compound & space group & case & method & remark & heat of formation [eV per atom] \\
\hline
cubic ScNi4Au & F-43m, #216 & - & MS2 & doubtful: it includes the strain energy of another functional's geometry & -0.38 \\
1T-LiTiS2 & - & - & RPA@r2SCAN & - & -1.67 \\
orthorhombic ScInN2 & Pmn2_1, #31 & 2 + 2 superlattice & SevenNet-0 (machine-learned potential) & - & -0.82 \\
monoclinic Cd2Ti4SiC & P2/m, #10 & 1 + 1 superlattice & LAK & doubtful: it includes the strain energy of another functional's geometry & -0.26 \\
orthorhombic BaCaCu2AsSb & Pmma, #51 & 1 + 1 superlattice & PET-OMat-S (machine-learned potential) & - & -0.67 \\
trigonal HfZrCu2Ga2 & P-3m1, #164 & 1 + 1 superlattice & OFR2 & - & -0.44 \\
orthorhombic Li2PbPH & Cmcm, #63 & - & DFT-PBEsol & - & -0.24 \\
orthorhombic Cr4Fe2AlGa & Pmmn, #59 & 2 + 2 superlattice & DFT (r2SCAN) & - & 0.17 \\